Q: What does r2SCAN+D3(BJ) give for a neutral Ba vacancy (8-fold site) in Ba3PtAs4 in Immm (40-atom cell, from the pure elements) (remark: doubtful)?
A: The formation energy E_f is 3.77 eV.

Q: What does MACE-MPA-0 (machine-learned potential) give for the (101̄0) face of hexagonal Zr₃Rh₂PdAl₃ in P6̄2m (12.3-Å-thick slab)?
A: The surface energy γ is 1.76 J m⁻².

Task: estimate the DFT-HSE06 result for a (100) film of CaZn2GaSi (about 8 Å thick (on the ordered crystal's own axes), with Ba for the outermost Ca).
Answer: density of states within about 0.2 eV of the Fermi energy 0.261 states/eV per atom

Q: What does DFT-r2SCAN give for the (110) surface of Hf3Zr2C2N3 in I4mm (6.8 Å film)?
A: The mean nearest-neighbour (NN) spacing is 2.233 Å, the geometric slab thickness excluding atomic radii is 4.701 Å and the minimum nearest-neighbour distance is 2.147 Å.

Q: What does HSEsol give for the (100) surface of Zr4NbN4 in I4/m (3.5 Å film)?
A: The theoretical band gap is 0.00 eV.

Task: estimate the DFT (LDA) result for a Ru_Fe center in cubic LiNbFeSn in F4̄3m (substituted fraction x = 1/8).
Answer: theoretical largest Eg near the Fermi energy 0.533 eV and theoretical occupied-unoccupied gap 0.533 eV

Q: What does PET-MAD-S 1.6+D3(BJ) (machine-learned potential) give for monoclinic Mg₃S₂Se in Cc?
A: The average volume per atom is 23.5 Å^3/atom.

Q: What does rev-vdW-DF2 give for monoclinic NbW₂S₄Te₂ in Cm (remark: doubtful: it includes the strain energy of another functional's geometry)?
A: The E_form is -0.76 eV atom⁻¹.

Q: What does DFT-HSE06 give for triclinic Zr₈ZnO₉ in P1 (dopants close together)?
A: The density of states within about 0.4 eV of the Fermi energy is 0.187 states/eV per atom.

Q: What does DFT-r2SCAN give for a neutral Ba vacancy in BaHAt in P4/nmm (24-atom cell, from the pure elements)?
A: The formation energy E_f is 7.23 eV.

Q: What does r2SCAN+SOC give for WMn2Si in Fm-3m?
A: The density of states within about 0.4 eV of the Fermi energy is 0.427 states/eV per atom.

Q: What does DFT-HSE06 give for the (110) face of orthorhombic BaPdS₂ in Cmcm (5.7-Å-thick slab)?
A: The theoretical minimum direct band gap is 1.974 eV.

Q: What does DFT-HSE06 give for Ir substituting for Mo in BaMoO4 in C2/c (1 in 4)?
A: The theoretical occupied-unoccupied gap is 1.918 eV, the total spin magnetic moment of the cell is 1 μ_B and the largest local spin magnetic moment μ_spin is 0.468 μ_B.

Q: What does DFT (LDA) give for Si6Ge5C in P31m?
A: The E_form is 0.08 eV atom⁻¹.

Task: estimate the rMS-RPBEl result for the (100) face of tetragonal InAl₄P₅ in I4̄ (17.5-Å-thick slab).
Answer: theoretical minimum direct band gap 1.162 eV

Q: What does DFT-PBEsol give for a Be_Ge center in α-PbO2-type GeO₂ (substituted fraction x = 1/16)?
A: The substitution energy E_sub is 2.71 eV.